Simulation summary

Calculations on ordered Zn0.75Cd0.25S (space group P-43m) with DFT-PBEsol yield an energy of mixing from CdS and ZnS in the F-43m structure of 14.85 meV/atom.
With B3LYP, we obtain for ordered Zn0.25Cd0.75S (space group P-43m) (remark: doubtful: it includes the strain energy of another functional's geometry) an energy of mixing from CdS and ZnS in the F-43m structure of 11.44 meV/atom.
Calculations on ZnCdS2 (space group P-4m2) with DFT-PBEsol yield an energy of mixing from CdS and ZnS in the F-43m structure of 15.85 meV/atom.